{"formula": "SnTe3", "sg": "P2_1, #4", "xc": "r2SCAN", "density [g cm⁻³]": 6.26, "E_hull (compound itself excluded from the hull) [meV atom⁻¹]": 56, "cohesive energy per atom [eV/atom]": 2.60, "density of states at the Fermi energy [per eV per atom]": 0.29}
{"formula": "Y11Ge10", "sg": "I4/mmm, #139", "xc": "r2SCAN", "density [g cm⁻³]": 5.76, "E_hull (compound itself excluded from the hull) [meV atom⁻¹]": 24, "cohesive energy per atom [eV/atom]": 4.97, "density of states at the Fermi energy [per eV per atom]": 0.38}
{"formula": "Sn2BF7", "sg": "Pnma, #62", "case": "NM calculation", "xc": "r²SCAN+rVV10", "density [g cm⁻³]": 4.15, "cohesive energy per atom [eV/atom]": 4.68}
{"formula": "ScK3As2", "sg": "Ibam, #72", "xc": "r2SCAN", "density [g cm⁻³]": 2.54, "E_hull (compound itself excluded from the hull) [meV atom⁻¹]": -45, "cohesive energy per atom [eV/atom]": 2.94}
{"formula": "La3SmNi4", "sg": "Pm", "xc": "r2SCAN", "density [g cm⁻³]": 7.53, "E_hull (compound itself excluded from the hull) [meV atom⁻¹]": 11, "density of states at the Fermi energy [per eV per atom]": 0.72}
{"formula": "Ba4Zn5As4O3", "sg": "Pmna", "xc": "r2SCAN", "density [g cm⁻³]": 5.95, "E_hull (compound itself excluded from the hull) [meV atom⁻¹]": 24, "cohesive energy per atom [eV/atom]": 3.64}
{"formula": "SmLiSi", "sg": "P4/nmm, #129", "xc": "vdW-DF-cx", "density [g cm⁻³]": 5.00, "E_hull (compound itself excluded from the hull) [meV atom⁻¹]": 36, "density of states at the Fermi energy [per eV per atom]": 0.32}
{"formula": "Fe11B3", "sg": "Fm-3m, #225", "xc": "r2SCAN", "density [g cm⁻³]": 7.18, "E_hull (compound itself excluded from the hull) [meV atom⁻¹]": 87, "cohesive energy per atom [eV/atom]": 5.06, "density of states at the Fermi energy [per eV per atom]": 0.56}
{"formula": "SnGeClF3", "sg": "P213", "xc": "r²SCAN+rVV10", "density [g cm⁻³]": 4.22, "E_hull (compound itself excluded from the hull) [meV atom⁻¹]": 15, "cohesive energy per atom [eV/atom]": 3.96}
{"formula": "WP12O24", "sg": "C2/m, #12", "xc": "r2SCAN", "density [g cm⁻³]": 3.32, "E_hull (compound itself excluded from the hull) [meV atom⁻¹]": 68, "cohesive energy per atom [eV/atom]": 5.05}
{"formula": "In4Rh5Na", "sg": "C2/m, #12", "xc": "PBEsol", "density [g cm⁻³]": 10.28, "E_hull (compound itself excluded from the hull) [meV atom⁻¹]": 32, "density of states at the Fermi energy [per eV per atom]": 0.32}
{"formula": "Sn4CdNb6Hf4C8", "sg": "P2/m, #10", "xc": "r2SCAN", "density [g cm⁻³]": 9.09, "cohesive energy per atom [eV/atom]": 6.69, "density of states at the Fermi energy [per eV per atom]": 0.21}